Computed values

strontium copper zinc arsenide Sr₃Cu₂Zn₂As₄ (space group P3̄m1, No. 164), Ni_Cu, site fraction 1/6 by HSE06 hybrid DFT -> average DOS within approximately ±0.4 eV of the Fermi level 0.078 states/eV per atom
Au-Ag-Sn compound AuAg₁₂Sn₃ (space group Amm2, No. 38) by HISS -> average DOS within approximately ±0.4 eV of the Fermi level 0.240 states/eV per atom
RhPtGa4 (space group P4/mmm) by r2SCAN+SOC (remark: doubtful) -> average DOS within approximately ±0.4 eV of the Fermi level 0.436 states/eV per atom
La6Ir2CoAu (space group R3) by optB88-vdW -> average DOS within approximately ±0.4 eV of the Fermi level 0.824 states/eV per atom
manganese lithium cobalt silicide Mn₄LiCo₇Si₄ (space group Fd3̄m, No. 227), dopants far apart by HSEsol -> average DOS within approximately ±0.4 eV of the Fermi level 0.241 states/eV per atom, DOS spin polarization near E_F 22.92 %, net spin magnetization integrated over the cell 41.83 μB, highest spin moment of any atom 3.601 μB
Co-Pt-Ni compound Co₃PtNi₃ (space group P6₃/m, No. 176) by r2SCAN+rVV10 -> average DOS within approximately ±0.4 eV of the Fermi level 0.915 states/eV per atom, DOS spin polarization near E_F -67.95 %, highest spin moment of any atom 2.043 μB
rock-salt ScSe (space group Fm3̄m, No. 225), Al_Sc, site fraction 1/16 by DFT (PBEsol) -> average DOS within approximately ±0.4 eV of the Fermi level 0.542 states/eV per atom
V-W-Ni compound V₂WNi (space group P4/mmm, No. 123) by DFT (PBEsol) -> average DOS within approximately ±0.4 eV of the Fermi level 1.181 states/eV per atom
L12 Ni₃Si by DFT (PBEsol) -> average DOS within approximately ±0.4 eV of the Fermi level 0.632 states/eV per atom, VRH shear modulus G 117.8 GPa, VRH Young's modulus 303.4 GPa, elastic stiffness c11 351.0 GPa, elastic stiffness c12 182.4 GPa, elastic stiffness c44 147.3 GPa; vs measured: Young's modulus = 139.3 GPa
indium palladium antimonide InPd₄Sb₃ (space group Imm2, No. 44) by DFT-LDA -> average DOS within approximately ±0.4 eV of the Fermi level 0.460 states/eV per atom
Zr-Cr-Ni compound ZrCrNi₄ (space group F4̄3m, No. 216) by HSE06 hybrid DFT (remark: not the ground state) -> average DOS within approximately ±0.4 eV of the Fermi level 0.429 states/eV per atom, DOS spin polarization near E_F -9.05 %, highest spin moment of any atom 3.863 μB
BiRu3O6 (space group R3) by HSE06 hybrid DFT -> average DOS within approximately ±0.4 eV of the Fermi level 0.433 states/eV per atom